Computed values

[HSE06] wurtzite zinc monoxide (P63mc), Li-for-Zn substitution adjacent to a Li-for-Zn substitution, ground-state configuration in each charge state (remark: the pair may not be bound; not checked against measurements): transition level above valence band (-1/-2) = 1.08 eV, pressure coefficient of the transition level's height above the valence band (-1/-2) = -17 meV/GPa, pressure coefficient of the transition level's depth below the conduction band (-1/-2) = 33 meV/GPa